Rb4In2S5 (P-1), Tl_In defect (site 2 of 2), 1 in 8 / DFT-PBEsol / calculated widest band gap in the vicinity of the Fermi level: 1.897 eV / calculated occupied-unoccupied gap: 1.897 eV
Cs2MoOF5, film, in (100) orientation,, about 10 Å thick ({110} on the underlying cubic axes), with Br for the outermost F / HSE12 / calculated bandgap energy: 3.04 eV
Ba3NiO5 (I4/mcm), F_O defect (next to 6 Ba), 1 in 20 / DFT-PBEsol / average DOS within approximately ±0.4 eV of the Fermi level: 0.549 states/eV per atom / spin polarisation in the vicinity of the Fermi level: -19.98 % / total spin magnetic moment of the cell: 14.96 Bohr magnetons / largest local magnetic moment (spin contribution): 1.827 Bohr magnetons
K2CuNbS4 (Fddd), Pb substituting for Cu, 1 in 4 / GW (G₀W₀@r²SCAN) (remark: doubtful) / calculated widest band gap in the vicinity of the Fermi level: 1.519 eV
Ca3Pd2Ga3Ge(10-10) (P-62m), 12.6 Å film / HSE12 (remark: doubtful: it includes the strain energy of another functional's geometry) / γ_surf: 0.92 J/m²
Ba2TiMnSe6, (10-10) film, about 12 Å thick / DFT-r2SCAN (remark: not the ground state) / average DOS within approximately ±0.2 eV of the Fermi level: 0.243 states/eV per atom / spin polarisation in the vicinity of the Fermi level: 4.93 % / largest local magnetic moment (spin contribution): 3.084 Bohr magnetons
CuPtF6(10-10) (R-3), 7.2 Å film / DFT-r2SCAN / ionization energy: 8.41 eV
Ag5In (R32) / DFT (LDA) / average DOS within approximately ±0.4 eV of the Fermi level: 0.266 states/eV per atom